First-principles data

rhombohedral SrAg4Sb2 (space group #166), at the r2SCAN equilibrium geometry / HSE06 + Boltzmann transport with a constant mean free path (remark: not checked against measurements) / transverse orbital magnetoresistance Δρ/ρ (averaged over three axes, with field times mean free path at 100 T nm) 1.9 % / transverse orbital magnetoresistance Δρ/ρ (averaged over three axes, with field times mean free path at 1000 T nm) 78 % / longitudinal orbital magnetoresistance Δρ/ρ (averaged over three axes, with field times mean free path at 100 T nm) 0.66 % / longitudinal orbital magnetoresistance Δρ/ρ (averaged over three axes, with field times mean free path at 1000 T nm) 19 %
tetragonal CaNiGe (space group #129), at the r2SCAN equilibrium geometry / PBEsol + Boltzmann transport with a constant mean free path (remark: not checked against measurements) / transverse orbital magnetoresistance Δρ/ρ (averaged over three axes, with field times mean free path at 100 T nm) 1.3 % / transverse orbital magnetoresistance Δρ/ρ (averaged over three axes, with field times mean free path at 1000 T nm) 35 % / longitudinal orbital magnetoresistance Δρ/ρ (averaged over three axes, with field times mean free path at 100 T nm) 0.65 % / longitudinal orbital magnetoresistance Δρ/ρ (averaged over three axes, with field times mean free path at 1000 T nm) 15 %
hexagonal LuPdAl (space group #189), at the r2SCAN equilibrium geometry / r²SCAN + spin-orbit coupling + Boltzmann transport with a constant mean free path (remark: not checked against measurements) / transverse orbital magnetoresistance Δρ/ρ (averaged over three axes, with field times mean free path at 100 T nm) 2.4 % / transverse orbital magnetoresistance Δρ/ρ (averaged over three axes, with field times mean free path at 1000 T nm) 57 % / longitudinal orbital magnetoresistance Δρ/ρ (averaged over three axes, with field times mean free path at 100 T nm) 1.3 % / longitudinal orbital magnetoresistance Δρ/ρ (averaged over three axes, with field times mean free path at 1000 T nm) 25 %
C36 Laves phase TiCr2, at the r2SCAN equilibrium geometry / PBEsol + Boltzmann transport with a constant mean free path (remark: not checked against measurements) / transverse orbital magnetoresistance Δρ/ρ (averaged over three axes, with field times mean free path at 100 T nm) 2.1 % / transverse orbital magnetoresistance Δρ/ρ (averaged over three axes, with field times mean free path at 1000 T nm) 39 % / longitudinal orbital magnetoresistance Δρ/ρ (averaged over three axes, with field times mean free path at 100 T nm) 0.72 % / longitudinal orbital magnetoresistance Δρ/ρ (averaged over three axes, with field times mean free path at 1000 T nm) 9.5 %
hexagonal HfNi3 (space group #194), at the r2SCAN equilibrium geometry / r²SCAN + Boltzmann transport with a constant mean free path (remark: not checked against measurements) / transverse orbital magnetoresistance Δρ/ρ (averaged over three axes, with field times mean free path at 100 T nm) 1.4 % / transverse orbital magnetoresistance Δρ/ρ (averaged over three axes, with field times mean free path at 1000 T nm) 54 % / longitudinal orbital magnetoresistance Δρ/ρ (averaged over three axes, with field times mean free path at 100 T nm) 0.38 % / longitudinal orbital magnetoresistance Δρ/ρ (averaged over three axes, with field times mean free path at 1000 T nm) 8.4 %
hexagonal LaRu3Si2 (space group #191), at the r2SCAN equilibrium geometry / LAK + Boltzmann transport with a constant mean free path (remark: not checked against measurements) / transverse orbital magnetoresistance Δρ/ρ (averaged over three axes, with field times mean free path at 100 T nm) 0.90 % / transverse orbital magnetoresistance Δρ/ρ (averaged over three axes, with field times mean free path at 1000 T nm) 38 % / longitudinal orbital magnetoresistance Δρ/ρ (averaged over three axes, with field times mean free path at 100 T nm) 0.21 % / longitudinal orbital magnetoresistance Δρ/ρ (averaged over three axes, with field times mean free path at 1000 T nm) 7.7 %
tetragonal Pd5CdSe (space group #123), at the r2SCAN equilibrium geometry / HSE06 + Boltzmann transport with a constant mean free path (remark: not checked against measurements) / transverse orbital magnetoresistance Δρ/ρ (averaged over three axes, with field times mean free path at 100 T nm) 1.6 % / transverse orbital magnetoresistance Δρ/ρ (averaged over three axes, with field times mean free path at 1000 T nm) 39 % / longitudinal orbital magnetoresistance Δρ/ρ (averaged over three axes, with field times mean free path at 100 T nm) 0.55 % / longitudinal orbital magnetoresistance Δρ/ρ (averaged over three axes, with field times mean free path at 1000 T nm) 13 %
orthorhombic NbNiAs2 (space group #62), crystal structure from r2SCAN, cell edges b, a, c in order of increasing length / r²SCAN + Boltzmann transport with a constant mean free path (remark: not checked against measurements) / transverse orbital magnetoresistance Δρ/ρ (averaged over three axes, with field times mean free path at 100 T nm) 2.1 % / transverse orbital magnetoresistance Δρ/ρ (averaged over three axes, with field times mean free path at 1000 T nm) 53 % / longitudinal orbital magnetoresistance Δρ/ρ (averaged over three axes, with field times mean free path at 100 T nm) 1.1 % / longitudinal orbital magnetoresistance Δρ/ρ (averaged over three axes, with field times mean free path at 1000 T nm) 25 %
orthorhombic YZn3 (space group #62), crystal structure from r2SCAN, cell edges b, a, c in order of increasing length / HSE06 + Boltzmann transport with a constant mean free path (remark: not checked against measurements) / transverse orbital magnetoresistance Δρ/ρ (averaged over three axes, with field times mean free path at 100 T nm) 2.0 % / transverse orbital magnetoresistance Δρ/ρ (averaged over three axes, with field times mean free path at 1000 T nm) 49 % / longitudinal orbital magnetoresistance Δρ/ρ (averaged over three axes, with field times mean free path at 100 T nm) 0.69 % / longitudinal orbital magnetoresistance Δρ/ρ (averaged over three axes, with field times mean free path at 1000 T nm) 14 %
rhombohedral Mo3S3Br (space group #148), at the r2SCAN equilibrium geometry / r²SCAN + Boltzmann transport with a constant mean free path (remark: not checked against measurements) / transverse orbital magnetoresistance Δρ/ρ (averaged over three axes, with field times mean free path at 100 T nm) 1.4 % / transverse orbital magnetoresistance Δρ/ρ (averaged over three axes, with field times mean free path at 1000 T nm) 36 % / longitudinal orbital magnetoresistance Δρ/ρ (averaged over three axes, with field times mean free path at 100 T nm) 1.2 % / longitudinal orbital magnetoresistance Δρ/ρ (averaged over three axes, with field times mean free path at 1000 T nm) 25 %
tetragonal La3Nb2N6 (space group #139), at the r2SCAN equilibrium geometry / r²SCAN + spin-orbit coupling + Boltzmann transport with a constant mean free path (remark: not checked against measurements) / transverse orbital magnetoresistance Δρ/ρ (averaged over three axes, with field times mean free path at 100 T nm) 1.1 % / transverse orbital magnetoresistance Δρ/ρ (averaged over three axes, with field times mean free path at 1000 T nm) 41 % / longitudinal orbital magnetoresistance Δρ/ρ (averaged over three axes, with field times mean free path at 100 T nm) 0.53 % / longitudinal orbital magnetoresistance Δρ/ρ (averaged over three axes, with field times mean free path at 1000 T nm) 9.1 %
orthorhombic ZrPtSi (space group #62), crystal structure from r2SCAN, cell edges b, a, c in order of increasing length / PBEsol + Boltzmann transport with a constant mean free path (remark: not checked against measurements) / transverse orbital magnetoresistance Δρ/ρ (averaged over three axes, with field times mean free path at 100 T nm) 3.8 % / transverse orbital magnetoresistance Δρ/ρ (averaged over three axes, with field times mean free path at 1000 T nm) 130 % / longitudinal orbital magnetoresistance Δρ/ρ (averaged over three axes, with field times mean free path at 100 T nm) 1.0 % / longitudinal orbital magnetoresistance Δρ/ρ (averaged over three axes, with field times mean free path at 1000 T nm) 16 %
tetragonal Nb2OsB2 (space group #128), at the r2SCAN equilibrium geometry / LAK + Boltzmann transport with a constant mean free path (remark: not checked against measurements) / transverse orbital magnetoresistance Δρ/ρ (averaged over three axes, with field times mean free path at 100 T nm) 3.6 % / transverse orbital magnetoresistance Δρ/ρ (averaged over three axes, with field times mean free path at 1000 T nm) 86 % / longitudinal orbital magnetoresistance Δρ/ρ (averaged over three axes, with field times mean free path at 100 T nm) 1.8 % / longitudinal orbital magnetoresistance Δρ/ρ (averaged over three axes, with field times mean free path at 1000 T nm) 28 %
Chevrel-phase Mo3Se4, at the r2SCAN equilibrium geometry / HSE06 + Boltzmann transport with a constant mean free path (remark: not checked against measurements; this method found a gap on its coarse mesh, which may be false) / transverse orbital magnetoresistance Δρ/ρ (averaged over three axes, with field times mean free path at 100 T nm) 8.3 % / transverse orbital magnetoresistance Δρ/ρ (averaged over three axes, with field times mean free path at 1000 T nm) 170 % / longitudinal orbital magnetoresistance Δρ/ρ (averaged over three axes, with field times mean free path at 100 T nm) 5.6 % / longitudinal orbital magnetoresistance Δρ/ρ (averaged over three axes, with field times mean free path at 1000 T nm) 90 %
orthorhombic ZrCoP (space group #62), crystal structure from r2SCAN, cell edges b, a, c in order of increasing length / r²SCAN + Boltzmann transport with a constant mean free path (remark: not checked against measurements) / transverse orbital magnetoresistance Δρ/ρ (averaged over three axes, with field times mean free path at 100 T nm) 3.2 % / transverse orbital magnetoresistance Δρ/ρ (averaged over three axes, with field times mean free path at 1000 T nm) 130 % / longitudinal orbital magnetoresistance Δρ/ρ (averaged over three axes, with field times mean free path at 100 T nm) 0.68 % / longitudinal orbital magnetoresistance Δρ/ρ (averaged over three axes, with field times mean free path at 1000 T nm) 13 %
hexagonal Y5Ir3 (space group #193), at the r2SCAN equilibrium geometry / HSE06 + Boltzmann transport with a constant mean free path (remark: not checked against measurements; the structure isn't fully relaxed) / transverse orbital magnetoresistance Δρ/ρ (averaged over three axes, with field times mean free path at 100 T nm) 3.7 % / transverse orbital magnetoresistance Δρ/ρ (averaged over three axes, with field times mean free path at 1000 T nm) 83 % / longitudinal orbital magnetoresistance Δρ/ρ (averaged over three axes, with field times mean free path at 100 T nm) 2.0 % / longitudinal orbital magnetoresistance Δρ/ρ (averaged over three axes, with field times mean free path at 1000 T nm) 25 %
beta-NbPd3, r2SCAN-relaxed structure, c < a < b / HSE06 + Boltzmann transport with a constant mean free path (remark: not checked against measurements) / transverse orbital magnetoresistance Δρ/ρ (averaged over three axes, with field times mean free path at 100 T nm) 1.5 % / transverse orbital magnetoresistance Δρ/ρ (averaged over three axes, with field times mean free path at 1000 T nm) 52 % / longitudinal orbital magnetoresistance Δρ/ρ (averaged over three axes, with field times mean free path at 100 T nm) 0.43 % / longitudinal orbital magnetoresistance Δρ/ρ (averaged over three axes, with field times mean free path at 1000 T nm) 8.4 %
tetragonal lutetium tetraboride (space group #127), at the r2SCAN equilibrium geometry / r²SCAN + Boltzmann transport with a constant mean free path (remark: not checked against measurements) / transverse orbital magnetoresistance Δρ/ρ (averaged over three axes, with field times mean free path at 100 T nm) 3.4 % / transverse orbital magnetoresistance Δρ/ρ (averaged over three axes, with field times mean free path at 1000 T nm) 97 % / longitudinal orbital magnetoresistance Δρ/ρ (averaged over three axes, with field times mean free path at 100 T nm) 1.6 % / longitudinal orbital magnetoresistance Δρ/ρ (averaged over three axes, with field times mean free path at 1000 T nm) 26 %
rhombohedral Ba2Mg17 (space group #166), at the r2SCAN equilibrium geometry / LAK + Boltzmann transport with a constant mean free path (remark: not checked against measurements) / transverse orbital magnetoresistance Δρ/ρ (averaged over three axes, with field times mean free path at 100 T nm) 11 % / transverse orbital magnetoresistance Δρ/ρ (averaged over three axes, with field times mean free path at 1000 T nm) 210 % / longitudinal orbital magnetoresistance Δρ/ρ (averaged over three axes, with field times mean free path at 100 T nm) 6.0 % / longitudinal orbital magnetoresistance Δρ/ρ (averaged over three axes, with field times mean free path at 1000 T nm) 64 %
LaNi4B (space group P6/mmm), r2SCAN structure / r²SCAN + spin-orbit coupling + Boltzmann transport with a constant mean free path (remark: not checked against measurements) / transverse orbital magnetoresistance Δρ/ρ (averaged over three axes, with field times mean free path at 100 T nm) 2.1 % / transverse orbital magnetoresistance Δρ/ρ (averaged over three axes, with field times mean free path at 1000 T nm) 52 % / longitudinal orbital magnetoresistance Δρ/ρ (averaged over three axes, with field times mean free path at 100 T nm) 1.2 % / longitudinal orbital magnetoresistance Δρ/ρ (averaged over three axes, with field times mean free path at 1000 T nm) 30 %
rhombohedral In3Te4 (space group #166), at the r2SCAN equilibrium geometry / LAK + Boltzmann transport with a constant mean free path (remark: not checked against measurements; without dispersion, so weakly bound layers or chains may lie too far apart) / transverse orbital magnetoresistance Δρ/ρ (averaged over three axes, with field times mean free path at 100 T nm) 0.96 % / transverse orbital magnetoresistance Δρ/ρ (averaged over three axes, with field times mean free path at 1000 T nm) 63 % / longitudinal orbital magnetoresistance Δρ/ρ (averaged over three axes, with field times mean free path at 100 T nm) 0.13 % / longitudinal orbital magnetoresistance Δρ/ρ (averaged over three axes, with field times mean free path at 1000 T nm) 5.2 %
monoclinic Ca2Pt2Ge (space group #15), r2SCAN-optimized geometry with lattice parameters b < c < a / HSE06 + Boltzmann transport with a constant mean free path (remark: not checked against measurements) / transverse orbital magnetoresistance Δρ/ρ (averaged over three axes, with field times mean free path at 100 T nm) 2.0 % / transverse orbital magnetoresistance Δρ/ρ (averaged over three axes, with field times mean free path at 1000 T nm) 55 % / longitudinal orbital magnetoresistance Δρ/ρ (averaged over three axes, with field times mean free path at 100 T nm) 1.3 % / longitudinal orbital magnetoresistance Δρ/ρ (averaged over three axes, with field times mean free path at 1000 T nm) 32 %
Hf2PdSb3 (space group P-4m2), r2SCAN structure / HSE06 + Boltzmann transport with a constant mean free path (remark: not checked against measurements) / transverse orbital magnetoresistance Δρ/ρ (averaged over three axes, with field times mean free path at 100 T nm) 3.1 % / transverse orbital magnetoresistance Δρ/ρ (averaged over three axes, with field times mean free path at 1000 T nm) 81 % / longitudinal orbital magnetoresistance Δρ/ρ (averaged over three axes, with field times mean free path at 100 T nm) 1.5 % / longitudinal orbital magnetoresistance Δρ/ρ (averaged over three axes, with field times mean free path at 1000 T nm) 14 %
orthorhombic IrCuAl2 (space group #67), r2SCAN cell and atomic positions, with b > c > a / r²SCAN + spin-orbit coupling + Boltzmann transport with a constant mean free path (remark: not checked against measurements) / transverse orbital magnetoresistance Δρ/ρ (averaged over three axes, with field times mean free path at 100 T nm) 0.83 % / transverse orbital magnetoresistance Δρ/ρ (averaged over three axes, with field times mean free path at 1000 T nm) 43 % / longitudinal orbital magnetoresistance Δρ/ρ (averaged over three axes, with field times mean free path at 100 T nm) 0.39 % / longitudinal orbital magnetoresistance Δρ/ρ (averaged over three axes, with field times mean free path at 1000 T nm) 9.6 %